Computed values

BaCa2LaRh (space group P4/mmm, #123) / DFT-r2SCAN / permittivity at 633 nm (ε1): -1.5 / permittivity at 633 nm (ε2): 13
Mg3Ir (space group P63/mmc, #194) / DFT-r2SCAN / permittivity at 633 nm (ε1): -2.6 / permittivity at 633 nm (ε2): 17